ZnCaPH (P6₃mc) by WC -> directional harmonic mean hole mass ⟨1/mh*⟩⁻¹ 0.391 m0
LaGeTaO₆ (P4₂nm) by r2SCAN -> directional harmonic mean hole mass ⟨1/mh*⟩⁻¹ 4.227 m0
Ca₂RbCsP₂ (P4mm) by vdW-DF3-opt1 -> directional harmonic mean hole mass ⟨1/mh*⟩⁻¹ 0.867 m0
HfLaPO₆ (P312) by r2SCAN -> directional harmonic mean hole mass ⟨1/mh*⟩⁻¹ 1.198 m0, G_VRH 66.18 GPa, VRH Young's modulus 175.3 GPa, elastic stiffness c11 317.4 GPa, elastic stiffness c12 162.1 GPa
Ca₂TeF₂ (P3̄m1) by AM05 (remark: doubtful) -> directional harmonic mean hole mass ⟨1/mh*⟩⁻¹ 0.605 m0
GaAlZn₂Ag₂Se₆ (P1), uniaxial strain ε = -1.5% along [010] by r²SCAN+D3(BJ) -> directional harmonic mean hole mass ⟨1/mh*⟩⁻¹ 0.859 m0, total energy per atom referenced to zero strain 1.026 meV per atom, axial stress under uniaxial loading (tensile positive) -0.908 GPa
BiLuBa₂O₆ (C2/m) by LDA (remark: doubtful) -> directional harmonic mean hole mass ⟨1/mh*⟩⁻¹ 1.064 m0
CoPS (Pca21) by WC (remark: doubtful) -> directional harmonic mean hole mass ⟨1/mh*⟩⁻¹ 0.525 m0